Calculated properties

According to HSE06 on r2SCAN geometries, an In atom (bonded to 5 O; 3.61 Å from the defect) at interstitial H (charge -1; as a hydroxyl; nearest metals Zn at 2.5 Å, In at 2.5 Å, In at 2.6 Å, Zn at 2.6 Å and In at 3.6 Å) in amorphous InGaZnO4 with a low mass density of 5.24 g cm⁻³ (remark: such values missed their lab check, which had only other elements; a learned potential made the glass; metals trap two of the electrons, and in HSE06 such forms are almost never as stable as charge +1; includes a lasting rearrangement of the glass) has a ¹¹⁵In quadrupolar coupling constant C_Q of -392 MHz.